{"formula": "gaseous SbH3⁻", "case": "doublet, anion of: antimony trihydride", "xc": "ωB97X-D3(BJ)", "remark": "the ion is at best metastable", "shortest centre–ligand Sb–H bond distance [Å]": 1.715, "longest Sb–H distance from the central atom to a ligand [Å]": 1.874, "smallest H–Sb–H bond angle [°]": 84, "largest H–Sb–H bond angle [°]": 134}
{"formula": "gaseous SbH2(NH2)", "xc": "PBE0-D3(BJ)", "shortest Sb-H distance, centre to ligand [Å]": 1.711, "longest Sb-H bond length, centre to ligand [Å]": 1.724, "central-atom-to-ligand Sb-N distance [Å]": 2.038, "intrinsic atomic orbital charge on the central Sb [e]": 0.59, "net Bader charge on the Sb center [e]": 1.20}